| Compound | Space group | Case | Functional | Remark | Result |
|---|---|---|---|---|---|
| Sc5GeSe5 | C2/m | - | SG4 | - | N(E) within ~0.4 eV of EF 0.246 states/eV per atom |
| Sc2TaNbPd12 | I4/mmm | - | SCAN | doubtful: it includes the strain energy of another functional's geometry | formation energy per atom -0.71 eV atom⁻¹ |
| LiBa4Bi3O12 | Im-3m | - | HSE06 | - | CBM effective mass 0.34 mₑ |
| Hf3RhAu2Al3 | P-62m | (10-10)-oriented surface, 17.3 Å film | r2SCAN | - | vacuum work function 3.66 eV |